Simulation summary

## amorphous InGaZnO4 of low density (4.75 g/cm³), O atom (neighbours Zn at 1.87 Å (which has 3 O), Zn at 1.95 Å (4 O), Ga at 2.04 Å (3 O); 2.96 Å from the defect) at an O vacancy (charge 0; the missing O was bonded to 1 In and 2 Ga; nearest metals Ga at 1.5 Å, In at 1.9 Å, Ga at 2.7 Å, Zn at 3.2 Å and Zn at 3.3 Å), 1 eV broadening, energy scale calibrated to ZnO's measured peak
LAK with a full core hole on r2SCAN geometries results
remark: such values missed their lab check; a learned potential made the glass
O K-edge absorption onset at a cross section of 0.25 Mb: 531.50 eV
center of mass of the O K-edge XAS spectrum between 528 and 548 eV: 538.37 eV
O K-edge XAS peak position (1st of 3 peaks): 532.8 eV
energy of the 2nd of 3 peaks in the O K-edge XANES: 536.5 eV
O K-edge absorption peak energy (3rd of 3 peaks): 538.9 eV

## β-Si₃N₄(0001) surface terminated with 6.0 Si-H and 6.0 NH groups per nm², reaction Si-H* + RuO4 → Si-(RuO4·H)*, surface cell area 1.50 nm², p = 10 Pa
transition-state theory on optB88-vdW//r2SCAN+rVV10 results
remark: r2SCAN+rVV10 missed its lab check on sticking probabilities
lg(k_rev/s⁻¹), T = 250 °C: -12.4
log10 of the reaction probability at 250 °C: -1.1

## free-standing (110) slab of tetragonal (P42/nmc) HfO₂ with 8 cation layers, Miller indices based on a 3.6 × 3.6 × 5.2 Å unit cell, relaxed in-plane lattice constants, areas taken before relaxation, unpassivated
r2SCAN+rVV10 results
remark: not checked against measurements
average bond length d_avg in cation layer 1 from the surface (mean of both sides of the slab): 2.045 Å
average bond length d_avg in cation layer 2 from the surface (mean of both sides of the slab): 2.120 Å
average bond length d_avg in cation layer 3 from the surface (mean of both sides of the slab): 2.148 Å
average bond length d_avg in cation layer 4 from the surface (mean of both sides of the slab): 2.146 Å

## polar o-Hf₀.₇₅Zr₀.₂₅O₂ with 3.12% of the cations replaced by Sr and 1.56% of the O sites left vacant as compensation, no applied stress, one SQS realization with cell contents Hf₂₃Zr₈SrO₆₃
r2SCAN meta-GGA results
remark: not checked against measurements
average high-frequency dielectric constant ε_∞: 4.74

## gaseous MoF4(NHtBu), name: (tert-butylamido)tetrafluoromolybdenum
ωB97M-V//ωB97X-D3(BJ) results
remark: not checked against measurements
adiabatic IP: 8.84 eV

## a vacancy of W beside an adatom of H in free-standing monolayer 2H-WSe2
r2SCAN+rVV10 + spin-orbit coupling results
remark: such values missed their lab check
(+1/0) defect level above the top of the valence band: -0.15 eV
(+1/0) defect level below the bottom of the conduction band: 1.56 eV
(+1/0) charge transition level relative to the vacuum level: -5.23 eV
(0/-1) defect level above the top of the valence band: 0.76 eV
(0/-1) defect level below the bottom of the conduction band: 0.65 eV
(0/-1) charge transition level relative to the vacuum level: -4.33 eV

## wurtzite Al0.67Sc0.33N with La on 2.08% of the cation sites, stress-free, one quasi-random Al31Sc16LaN48 cell, uniform polarization reversal through the layered hexagonal structure
HSE06 on r2SCAN+rVV10 geometries results
theoretical electronic band gap (at the transition state): 2.69 eV

## surface reaction CHC_ads → CH_ads + C_ads over Ru(10-15)
rev-vdW-DF2 results
remark: not checked against measurements
energy change of the surface reaction, each species adsorbed on its own: 0.14 eV

## gaseous CF3, name: trifluoromethyl radical
ωB97M-V without VV10//ωB97X-D3(BJ) results
remark: not checked against measurements
mean electronic polarisability at zero frequency: 2.71 Å³

## CoSi2 (Fm-3m), free-standing 0.61 nm thick (111) film, 6 atomic layers, both faces Si-terminated and cut 0.77 Å above the next Co layer, with 8.2 H atoms/nm² adsorbed in an ordered layer on the top face
r2SCAN meta-GGA results
N(E_F) per atom of the conductor: 0.221 states/(eV atom)

## Ru interstitial in a-Si₃N₄, q = +2, average of the lowest-energy sites of the cells
r2SCAN meta-GGA results
remark: a learned potential made the glass; the guest binds to a flaw of the glass in some cells
net atomic charge of Ru from Bader analysis: 0.82 e
total spin magnetic moment: 0.5 μ_B

## the gas-phase dissociation Rh(O)H⁺ → RhO⁺ + H
ωB97M-V//ωB97X-D3(BJ) results
remark: not checked against measurements
0 K dissociation energy: 1.94 eV

## gas-phase dissociative electron attachment e⁻ + SeMe2 → SeMe + CH3⁻
B2GP-PLYP-D3(BJ)//ωB97X-D3(BJ) results
remark: not checked against measurements
minimum energy thermochemically required for the reaction at 0 K: 2.59 eV

## gaseous c-C5F8, name: octafluorocyclopentene
PBE0-D3(BJ)//ωB97X-D3(BJ) results
remark: not checked against measurements
VDE (anion): 2.32 eV

## amorphous mixed oxide of indium, gallium and zinc in the atomic proportions 2:2:1, Ga atom (bonded to 4 O; 2.17 Å from the defect) at interstitial H (charge +1; as a hydroxyl; nearest metals Ga at 2.2 Å, Ga at 2.5 Å, Ga at 2.7 Å, In at 2.8 Å and Ga at 3.3 Å)
LAK on r2SCAN geometries results
remark: such values missed their lab check; a learned potential made the glass
⁷¹Ga NMR quadrupolar coupling parameter C_Q: 12.9 MHz

## amorphous indium-zinc oxide (1:1 In:Zn), O atom (bonded to 2 In and 2 Zn; 2.57 Å from the defect) at an O vacancy holding one H (charge -1; as H on metal; the missing O was bonded to 1 In and 3 Zn; nearest metals Zn at 1.8 Å, Zn at 2.1 Å, In at 2.2 Å, Zn at 2.4 Å and Zn at 3.3 Å)
r2SCAN meta-GGA results
remark: not checked against measurements; a learned potential made the glass; it may ionize in a larger cell; metals trap two of the electrons, and in HSE06 such forms are almost never as stable as charge +1; without the cell's charged background, about 0.2 eV higher per unit of positive charge; with the core hole its sign may differ
initial-state oxygen 1s core-electron binding energy minus its mean value in the film without defects: 0.01 eV
initial-state O 1s core-level binding energy shift relative to the same atom in the defect-free structure: 0.01 eV